Simulation summary

| compound | symmetry | theory | net moment [μB/atom] |
|---|---|---|---|
| InBiLi2Te4 | #121 | r²SCAN+rVV10 | 0.00 |